DFT results

## BaSrMgIn(110) in F-43m, thickness t = 11.7 Å
EV93 results
calculated band gap: 0.00 eV

## CaNb3O6 in Immm, Nb-site vanadium (6-fold site), 1 in every 12 substituted
r2SCAN+D3(BJ)-ATM results
spin polarisation near the Fermi level: 37.98 %
net spin moment of the cell: 3.917 μB
largest spin moment on one atom: 1.901 μB

## Ag2GaAl4 in R-3m
SevenNet-0 (machine-learned potential) results
remark: without LO-TO splitting
highest zone-center phonon frequency: 332 cm-1

## Pb3Sn2S2Te3 in Cm
GGA-PBEsol results
bulk modulus: 50 GPa

## Sc5In3N8 in Fmm2, neutral N self-interstitial (N_i), supercell size: 48 atoms
r²SCAN results
net spin moment of the cell: 1 μB
largest spin moment on one atom: 0.209 μB

## Cd5S4Se in I-4
HSE results
formation energy: -0.78 eV/atom

## Nb3Ni5Sb5(100) in C2, thickness t = 4.6 Å
HSE results
work function: 4.43 eV

## L10 NiPt in P4/mmm, Ni-site As (As_Ni), 25% As doping
SCAN+rVV10 results
density of states within about 0.4 eV of the Fermi level: 0.745 states/eV per atom
spin polarisation near the Fermi level: -47.78 %
net spin moment of the cell: 3.564 μB
largest spin moment on one atom: 0.942 μB

## Cd3Zn5Te8 in P1
GGA-PBEsol results
calculated widest gap near the Fermi level: 0.825 eV
calculated gap between filled and empty levels: 0.825 eV

## copper metasilicate (CuSiO3) in Pmma, Si-site Ti (Ti_Si), 25% Ti doping
LDA results
remark: not the ground state
net spin moment of the cell: 3.999 μB
largest spin moment on one atom: 0.607 μB

## Cd4ZnS3Se2 in Cm
r²SCAN results
mean electron effective mass: 0.13 m_e

## Au2In3Sb in P-4m2
GGA-PBEsol results
bulk modulus: 74 GPa